Calculated properties

Formula, Symmetry, Case, Theory, Remark, Result
AlN, F-43m, "Ga_Al at the ISF on the (111) plane, charge 0, relative to its site in the bulk", PBEsol on rescaled r²SCAN geometries (VASP), not checked against measurements, site energy at 0.3 Å from the fault center toward the cation face (hexagonal stacking) 0.060 eV; relative energy of the site in a hexagonally stacked layer 2.2 Å from the fault centre towards the anion-terminated face 0.017 eV; relative energy of the site in a cubic-stacked layer 4.7 Å from the fault centre towards the anion-terminated face 0.002 eV
pristine TiN (100) facet, -, "C atom (in CH3Al; bonded to 3 H and Al, and to Ti of the surface) of the adsorbed product of the step AlMe2* → AlMe* + Me* (earlier: AlMe3 monomer dissociates at its bond to Me), coverage 0.86 per nm²", r²SCAN ΔSCF on r²SCAN+rVV10 geometries, "its lab check passed, but had no case like this; the program warned about the relaxation's electronic state; the product may have lower forms", "C 1s binding energy (referenced to the Fermi level, calibrated to one measured line) 283.95 eV"
reaction Rh(EtCp)(chd)* → Rh(cyclo[C(CHCH3)CHCHCHCH])(chd)* + H* on Rh(111) precovered with 1.3 (EtCp) per nm², -, "1.57 nm² cell, chd: 1,3-cyclohexadiene", optB88-vdW//rev-vdW-DF2, the same calculation in rev-vdW-DF2 missed its lab check on clean surfaces' barriers, "intrinsic activation energy of the surface step, from the adsorbed reactant 0.53 eV; ΔEa,app (covered − clean), with gas-phase reference states 0.27 eV"
"Si–Si bond-breaking reaction of NH₄⁺/F⁻ with SiH(OH)₂-SiH₃, a cluster model for silicon, in water", -, "3 further explicit waters, etchant at 1 mol/L, its parts already together, associative path", r²SCAN-D4/SMD//B3LYP-D4, this method missed its lab check, activation free energy at 25 °C (largest rise from the reactants or any earlier minimum) 46.8 kJ mol⁻¹; log10 of the Eyring rate constant per bond (s⁻¹) at 25 °C and 1 M preassociated etchant 4.6
Ta₃N₅ in the amorphous state, -, "reaction Ta-N + H2S → Ta-SH + H-N of one molecule with one Ta-N bond, lowest found in a search over such bonds", rev-vdW-DF2 on r²SCAN+rVV10 geometries, "barely checked against measurements; a learned potential made the glass; probably about 0.2 eV too low, to judge by coupled cluster on molecules; the search is unsure in glasses with a metal; the molecule may have easier ways to react; the attacked bond doesn't fully break", energy of the transition state with respect to the separated reactants (free molecule and glass) 1.78 eV
bare Ga₂O₃(010) in its β phase, -, "ordered monolayer of the carboxylic acid C7H6O2 (R-COOH → RCOO* + H*, R = phenyl, H* on a surface anion), 4.37 molecules per nm², 3 per cell", optB88-vdW on rev-vdW-DF2 geometries, "not checked against measurements; the uncoated surface has a lower, rebuilt form", SAM formation energy per molecule vs the unfunctionalized surface and gas-phase precursor (negative if exothermic) -2.93 eV
bare wurtzite ZnO(10-10), -, "recoil ejection of O from the surface, kick 50° from the outward normal at a random open azimuth to the O atom, which has 3 O-Zn bonds to the surface and is outermost, 1.34 nm² cell at 0 K", r²SCAN+rVV10 on r²SCAN geometries, not checked against measurements, single-point removal energy of neutral O with no geometry optimization 6.32 eV
a-SiO₂ (4.1 OH/nm²), -, "band of the umbrella of CH3 bonded to Si (mixed with the twist of CH2 bonded to C and N; 3 modes per cell) at the reacting site after the step O-H* + SiMe3(NC4H8) → O-SiMe2(NC4H8)* + CH4, 1.5 nm² cell", r²SCAN+rVV10, "not checked against measurements; one small patch, and a learned potential made the glass; the product may have lower forms", infrared band strength per cell for out-of-plane polarisation 28 km/mol
ZrSi2, Cmcm, "free-standing 0.84 nm diameter [001] nanowire, 12 atoms per repeat, as Zr4Si8", r2SCAN, "this method missed its lab check on elements' work functions; magnetic here, unlike the bulk, perhaps spuriously", Φ 3.97 eV
gas-phase reaction Ru(EtCp)(dmpd) + Si(NH2)4 → Ru(EtCp)(NH2) + Si(NH2)3(CH(C(CH2)(CH3))2), -, "second reactant: a molecular model of an amino group; surface modeled: silicon nitride; dmpd: 2,4-dimethylpentadienyl", PW6B95-D3(BJ)//ωB97X-D3(BJ), "not checked against measurements; another of the model's groups binds in the highest saddle, which may lie too low", relative enthalpy ΔH of the singlet TS in step 2 of 2 at 298 K (separated reactants as zero) 203.2 kJ mol⁻¹
"SiH₂I₂ adsorbed on the CH₂CHCH₂-precovered (1.7 nm⁻²), Ni/Si-terminated NiSi(111) surface", -, 1.16 nm² cell, rev-vdW-DF2, this method missed its lab check on clean surfaces; an adsorbed state may be short-lived; it may split as it lands; it binds differently on the clean surface, change in adsorption energy relative to the clean surface (positive = weaker binding) 0.04 eV
clean amorphous InGaZnO₄ surface, -, "band of the umbrella of CH3 bonded to Al (the lower in wavenumber of 2 such; one mode per cell) at the reacting site before the step AlMe2* → AlMe* + Me* (earlier: AlMe3 monomer dissociates at its bond to Me), 1.2 nm² cell", r²SCAN+rVV10, "such values missed their lab check in r2SCAN+rVV10; one small patch, and a learned potential made the glass", vibrational frequency in the harmonic approximation 1151 cm-1; harmonic frequency with H replaced by D 896 cm-1
amorphous Ga-Zn oxide (Ga:Zn = 1:1), -, "Ga atom (bonded to 4 O at 1.78 to 1.92 Å), defect-free, quenched sample 6", HSE06 on r²SCAN geometries, such values missed their lab check; a learned potential made the glass, ⁷¹Ga quadrupolar coupling constant C_Q 28.6 MHz
InAs (F-43m) with Y on 1.56% of the In sites (2.8×10²⁰ cm⁻³), -, "periodic array of neutral dopants, at the undoped r2SCAN+rVV10 lattice, no spin-orbit coupling", TASK on r²SCAN geometries, not checked against measurements, "rms electron–defect scattering matrix element of the dopant multiplied by supercell volume Ω, for q = 0.45 Å⁻¹ at 1.25 eV from the conduction band edge 120 eV Å³"
polar orthorhombic HfO₂, Pca2₁, "Al–Ta defect pair (Al_Hf–Ta_Hf), in its lowest form at each charge", HSE06, the supercell may bias an open shell's anisotropy; not checked against measurements, "lowest eigenvalue of the elastic dipole tensor in charge state -1, with the Fermi level at the VBM (positive for lattice expansion) -9.9 eV; middle eigenvalue of the elastic dipole tensor, charge state -1, EF at the valence band maximum (positive for lattice expansion) -7.2 eV; maximum eigenvalue of the elastic dipole tensor Pij for q = -1 and EF = E_VBM (positive = expansive) 2.5 eV"
a Si dangling bond (backed by three O) near the interface of SiO2 on Si(110), -, "4.3 Å into the amorphous SiO2 from interface 2, total charge 0, reaction: Si• + H2O → Si-OH + H", r²SCAN+rVV10, "one path at one site in one model; an end point may not be fully relaxed; more than one step, with one saddle converged; r2SCAN's zero-point terms may not suit the hybrids; not checked against measurements", energy at the top of the minimum-energy path relative to the unreacted neutral dangling bond and isolated H₂O -0.20 eV
O interstitial near the m-HfO₂(001)/a-SiO₂ interface, -, "5.1 Å into the monoclinic HfO2 from interface 2, bonded to 3 Hf + 1 O at charge +2, bonded to 3 Hf at charge -2", TASK, one site in one model; a metastable level in HSE06; the defect moves or rebonds away from this site; the same calculation in HSE06 missed its lab check, (+1/0) charge transition level above the VBM of monoclinic HfO₂ 0.37 eV; (0/-1) charge transition level above the VBM of monoclinic HfO₂ 1.29 eV; (-1/-2) charge transition level above the VBM of monoclinic HfO₂ 0.90 eV
amorphous Ru72Al18O10, -, "melt-quenched, atoms at rest", LDA + Kubo-Greenwood on PBEsol geometries, "the same calculation in r2SCAN missed its lab check on glasses; its elements have begun to separate, so it may depend on the cell's size; a learned potential made the glass", residual electrical resistivity ρ_res 133 μΩ·cm
the reaction NiCp(NO)* → Ni(cyclo[CCHCHCHCH])(NO)* + H* on Al/Ni-terminated NiAl(110) precovered with 3.0 (Cp) per nm², -, 1.64 nm² cell, harmonic transition-state theory on RPBE//rev-vdW-DF2, "any barrier to entering the layer is left out; may be too fast, as any rise to the separated fragments isn't counted", decadic logarithm of the reactive sticking coefficient at 300 °C in the absence of blocking by the layer -25.7
tetragonal (P4mm) BaTiO₃(001) sandwiched between short-circuited Pt(001) electrodes, -, "17 cation planes thick, ending in TiO2, fcc Pt strained to fit the film, abrupt single-domain model, with Hf in place of all the outermost cations at its top interface, polarized toward the top interface", HSE06 band edges on the r²SCAN+rVV10 line-up, this method missed its lab check, EC − EF at the interface that the polarisation points away from 0.75 eV; n-type Schottky barrier with polarisation pointing towards the interface 1.02 eV; Φp (P pointing away from the interface) 2.59 eV; depth of the valence-band maximum below the electrode Fermi level (P toward the interface) 2.32 eV
"amorphous multicomponent oxide with In, Ga and Zn cations in a mole ratio of 2:1:3", -, "O atom (bonded to 1 In, 1 Ga and 1 Zn; to 2 In, 1 Ga and 1 Zn without the defect; 2.98 Å from the defect) at an O vacancy (charge +2; the missing O was bonded to 2 In and 1 Zn; nearest metals Zn at 2.4 Å, Zn at 2.6 Å, In at 2.7 Å, In at 3.0 Å and In at 3.1 Å)", r2SCAN, such values missed their lab check; a learned potential made the glass, C_Q(¹⁷O) 3.81 MHz; electric field gradient asymmetry parameter 0.42
elementary step CH₃CH₂OH* → CH₃CHOH* + H* over Mo(110) in the presence of 1.7 adsorbed PhEt molecules per nm², -, "1.75 nm² cell, PhEt: ethylbenzene", r²SCAN+rVV10//rev-vdW-DF2, the same calculation in rev-vdW-DF2 missed its lab check on clean surfaces' barriers; the search may have missed a lower arrangement of the layer; any barrier to entering the layer is left out, ETS relative to the gas-phase reactant -0.17 eV
rock-salt NZr, Fm-3m, Fe atom occupying a Zr lattice site, PBEsol, it may have changed its form; not checked against measurements, formation energy shift under +2% in-plane biaxial strain on (001) 66 meV
"loss of one H atom from adsorbed HCOOH to the Ru(0001) surface, leaving COOH* and H*, at an oxygen precoverage of 9.8 atoms per nm²", -, 1.02 nm² cell, harmonic transition-state theory on RPBE//rev-vdW-DF2, "the barrier may be too high, as the path starts above the reactants' lowest state", "log10(kf/s⁻¹) at 200 °C -0.3; log10(kf/s⁻¹) at 300 °C 1.9; log10(kf/s⁻¹) at 400 °C 3.4; log10(k_rev/s⁻¹) at 300 °C, per site at unit coverages 4.4"
hexagonal La₂O₃, -, "F–vacancy defect pair (F_O–V_O), charge -1, spin 1, on the O site with 6 La at a mean 2.73 Å and the O site with 4 La at a mean 2.39 Å, about Cs symmetry, nucleus: La with 6 O at 2.41 to 3.04 Å, with the most spin", DD-PBE0 on HSE06 geometries, "hardly checked against measurements for such a metal; the orbital term is left out, and may be large; the isotropic part lacks core polarization", A_iso(¹³⁹La) 144 MHz; ¹³⁹La dipolar hyperfine term A_dip (A∥ = A_iso + 2A_dip) 6.62 MHz
reaction SiH₂I₂* → SiHI₂* + H* on Si-terminated IrSi(011) (axes b < a < c) precovered with 19.1 Ir per nm², -, 1.57 nm² cell, r²SCAN+rVV10//rev-vdW-DF2, not checked against measurements; it may split as it lands; the surface itself rearranges; an adsorbed state may be short-lived, reaction energy at infinite separation of the adsorbed species -1.98 eV
adsorbate-free Pt (111) facet, -, "Ge atom (in GeH; bonded to H, and to 3 Pt of the surface) of reacted GeH4 (split into GeH (on Pt) and 3 × H (on Pt)), coverage 0.94 per nm²", PBEsol ΔSCF on r²SCAN+rVV10 geometries, not checked against measurements; a 3p hole stands in for the 3d one; other products may be lower, Ge 3d5/2 BE shift from Ge with 4 bonded H neighbors in GeH₄ vapor (WF of the adsorbate-free surface added) -1.51 eV
ordered Sc₀.₁₂₅Al₀.₈₇₅N, Cm, "Cd atom occupying a Sc lattice site, an ordered alloy", DD-RSH-CAM, this method missed its lab check, (0/-1) CTL above the VBM 1.72 eV; (0/-1) CTL below the CBM 4.28 eV
Co, P63/mmc, "in tension along [10-10], other stresses relaxed", PBEsol, this method missed its lab check; in PBEsol an instability sets in before the peak, ideal strength in tension (first peak of the true stress vs. strain curve) 31.5 GPa; theoretical strength as a fraction of the modulus of elasticity E 0.099
BP, F-43m, "cleavage on the (100) plane, cut between atomic planes 1.13 Å apart, with P outermost on one side and B on the other", r2SCAN, -, broken-bond density 19.5 per nm²; longitudinal elastic constant normal to the plane 362 GPa
single S atom on a freestanding 1H-WSe₂ monolayer with one Se vacancy in the top surface, -, -, transition-state theory on r²SCAN+rVV10, "not checked against measurements; bonds of the sheet break open; the atom probably desorbs more easily than it passes; rough, by a factor of ten or more; no tunnelling", "log10 k in s⁻¹ for penetration from the landing site, arrival from above, 25 °C -108.6; log10 of the prefactor for crossing the barrier through the sheet in s⁻¹ (from where it lands from above, 25 °C) 13.1; log10 k in s⁻¹ for penetration from the landing site, arrival from above, 400 °C -40.8; log10 of the prefactor for crossing the barrier through the sheet in s⁻¹ (from where it lands from above, 400 °C) 13.1"
LaCl₃ surface with (10-10) orientation, -, "ligand transfer Cl* + HCOOH → HCOO* + HCl, which hands HCOO to a top La atom (originally bonded to 8 Cl), 1.96 nm² cell", rev-vdW-DF2//r²SCAN+rVV10, not checked against measurements, "adsorption energy of the unreacted molecule (negative = exothermic) -1.01 eV; energy change of reaction, separated reactants to products after desorption -0.31 eV; reaction energy from the separated reactants to the adsorbed products, before desorption -0.52 eV; product desorption energy 0.21 eV"